amorphous In-Ga-Zn oxide (In:Ga:Zn = 1:3:6), O atom (bonded to 4 Zn; 2.77 Å from the defect) at an O vacancy with one H 2.9 Å away (charge -1; as H on metal; the missing O was bonded to 1 Ga and 3 Zn; the metals nearest to the vacant site are Zn at 1.7 Å, Ga at 1.7 Å, Zn at 1.7 Å, Zn at 2.6 Å and Zn at 2.9 Å) by r2SCAN (remark: not checked against measurements; a learned potential made the glass; metals trap two of the electrons, and in HSE06 such forms are almost never as stable as charge +1; without the cell's charged background, about 0.2 eV higher per unit of positive charge; with the core hole its sign may differ) → initial-state O 1s binding-energy shift (relative to its element's mean in the defect-free film) -0.02 eV, initial-state O 1s binding-energy shift (relative to the same atom without the defect) 0.16 eV
aluminum nitride, calcium replacing aluminum complexed with calcium replacing aluminum, charge +1, spin 3/2, about C1 symmetry, nucleus: N with 3 Al at 1.90 to 1.95 Å and 1 Ca at 2.19 Å, 3.46 Å from the atom with the most spin by r²SCAN on HSE06 geometries (remark: the ground state is unsure) → quadrupole coupling eQVzz/h of ¹⁴N 4.44 MHz, net spin on the atom (in its Voronoi cell) 0.683 electrons
SiO₂(101) (α-cristobalite, single SiOH: 4.9 nm⁻²), surface O atom (bonded to Si, and to Co of the adsorbate; 0.4 Å below the adsorbate-free surface's top heavy atom) beside the adsorbed product of the step O-H* + Co(iPr-amd)2 → O-Co(iPr-amd)* + HiPr-amd (iPr-amd = N,N'-diisopropylacetamidinato), coverage = 0.61/nm2 by r²SCAN+rVV10 (remark: the product may have lower forms) → bond length O-Si 1.57 Å, bond length O-Co (to the adsorbate) 1.86 Å
fluorinated monoclinic HfO₂(1̄11) with a surface F density of 18.3 × 10¹⁴ cm⁻², surface F atom (bonded to Hf; 0.5 Å below the adsorbate-free surface's top heavy atom) beside intact adsorbed H2S, coverage = 0.76/nm2 by r²SCAN on r²SCAN+rVV10 geometries (remark: the surface is metastable, as it has a lower form; a bond of the surface opens) → Bader charge of F (ground state) -0.68 e, Bader charge of F (with the core hole, counting its charge) 0.04 e
ditungsten carbide (P3̄1m), solute Cd atoms, chemical-potential range limited by precipitation of the pure elements or by vacancies forming spontaneously, without other compounds as competing phases by optB86b-vdW on r²SCAN geometries (remark: the same calculation in r2SCAN missed its lab check) → equilibrium activation energy of diffusion by W vacancies, from its most stable site (W-rich) 4.57 eV, equilibrium activation energy of diffusion by W vacancies, from its most stable site (C-rich) 4.49 eV
amorphous InGaO_x (In/Ga = 1/2), O atom (bonded to 3 Ga; to 4 Ga without the defect; 2.73 Å from the defect) at an O vacancy holding two H (charge +2; as one H on metal and a hydroxyl; the missing O was bonded to 2 In and 1 Ga; nearest metals Ga at 1.9 Å, In at 2.3 Å, In at 2.4 Å, In at 3.4 Å and Ga at 3.5 Å) by LAK on r²SCAN geometries (remark: such values missed their lab check; a learned potential made the glass; includes a lasting rearrangement of the glass) → quadrupole coupling C_Q of ¹⁷O 2.96 MHz
amorphous phase of In-Ga-Zn-O with 4:1:1 cation stoichiometry, O atom (bonded to 3 In and 1 Zn at 2.06 to 2.29 Å), no defects, quench #7 by r2SCAN (remark: such values missed their lab check; a learned potential made the glass; the sign means little, as η is near 1) → quadrupole coupling C_Q of ¹⁷O -2.58 MHz, field-gradient asymmetry η 0.91
Si₂Ge-back-bonded Ge dangling bond near the interface of SiO₂ with strain-free Si₀.₇₅Ge₀.₂₅(001), 0.9 Å into the Si0.75Ge0.25 from interface 1, total charge 0, reaction: Ge• + HF → Ge-F + H by HSE06 + transition-state theory with a kT/h prefactor (remark: one path at one site in one model; the released atom ends up bonded, not free; the products have a lower arrangement; not checked against measurements) → log10 of the zero-point-corrected reverse rate per second (at 125 °C) 3.5, log10 of the zero-point-corrected reverse rate per second (at 400 °C) 7.6